{"formula": "Sc6Mg2N", "sg": "Fm-3m", "xc": "r2SCAN with HSE06's edges", "Schottky barrier for electrons against GaN(10−10) by r2SCAN with HSE06's edges [eV]": 1.27, "Schottky barrier for holes against GaN(10−10) by r2SCAN with HSE06's edges [eV]": 1.93}